First-principles data

Within r2SCAN, GaNiPtSc (P63mc, no. 186) is found to have a formation energy of -0.9 eV/atom.
Within r2SCAN, Al3PtCu4 (P2/m) is found to have a formation energy of -0.3 eV/atom.
La4Se3Sn (I4/mmm, no. 139) was studied in AM05 (remark: doubtful: it includes the strain energy of another functional's geometry), where its formation energy equals -1.7 eV/atom.
AgAlSiTe4 (I-4, no. 82) was studied in PBEsol, where its formation energy equals -0.2 eV/atom.
Lu2MoN6W (R3, no. 146) was studied in LDA (remark: doubtful: it includes the strain energy of another functional's geometry), where its formation energy equals -1.2 eV/atom.
CoPt12Rh3 (P4/mmm, no. 123) was studied in SOGGA (remark: doubtful: it includes the strain energy of another functional's geometry), where its formation energy equals 0.0 eV/atom.
Within PBEsol, LaRhSi2 (Cmcm, no. 63) is found to have a formation energy of -1.0 eV/atom.
Within rVV10, C2H10N2OTe3W (P21/c, no. 14) is found to have a formation energy of -0.3 eV/atom.
Within HSE06, Au2BiCs4P (Amm2, no. 38) is found to have a formation energy of -0.5 eV/atom.
GaRhZr (P-6m2, no. 187) was studied in PBEsol, where its formation energy equals -0.8 eV/atom.
Within rSCAN, KNa2Se4V (I-42m, no. 121) (remark: doubtful: it includes the strain energy of another functional's geometry) is found to have a formation energy of -1.1 eV/atom.
AlGa2LaNi4 (R-3m, no. 166) was studied in HSE06, where its formation energy equals -0.5 eV/atom.
GeRh2SiSr (Cm, no. 8) was studied in SG4 (remark: doubtful: it includes the strain energy of another functional's geometry), where its formation energy equals -0.9 eV/atom.
Within LDA, Zn4SSe3 (Pmn21) (remark: doubtful: it includes the strain energy of another functional's geometry) is found to have a formation energy of -0.7 eV/atom.
Within r2SCAN, CoInPd4 (Cmmm, no. 65) is found to have a formation energy of -0.3 eV/atom.
HfMg2N4Ti (P-1, no. 2) (P-1 ordering) was studied in r2SCAN, where its formation energy equals -1.7 eV/atom.
Within HSE06, AlInTe2 (I-42d, no. 122) is found to have a formation energy of -0.4 eV/atom.
InMg2O4 (I4/mmm, no. 139) was studied in r2SCAN+D3(BJ) (remark: doubtful: it includes the strain energy of another functional's geometry), where its formation energy equals -1.6 eV/atom.
Within LDA, AsBa2BiCu2 (P-6m2, no. 187) (P-6m2 site ordering, fraction of unlike pairs = 50%) (remark: doubtful: it includes the strain energy of another functional's geometry) is found to have a formation energy of -0.6 eV/atom.
Within PBEsol, Pb2SSeSnTe (Cm, no. 8) is found to have a formation energy of -0.4 eV/atom.
TiNi2Pt (P4/mmm) was studied in SevenNet-0 (machine-learned potential), where its formation energy equals -0.6 eV/atom.
AlCo2Cu2Ir (Imm2, no. 44) was studied in HSE06 (remark: doubtful), where its formation energy equals -0.1 eV/atom.
MgAu2Al (Fm-3m) was studied in HSE06, where its formation energy equals -0.5 eV/atom.
Within PBEsol, Ge4Rh6Y (P-6m2, no. 187) is found to have a formation energy of -0.8 eV/atom.